DFT results

formula	space group	system	theory	result
Ti3FeIr2	P4/mmm	-	r²SCAN+rVV10	density of states within about 0.2 eV of the Fermi energy 0.649 states/eV per atom
1T-VS2	P-3m1	Ga substituting for V, 1 in 9	PBEsol+DMFT	largest persistent d-electron local moment in the paramagnet 0.446 μB; largest instantaneous d-electron local moment 1.849 μB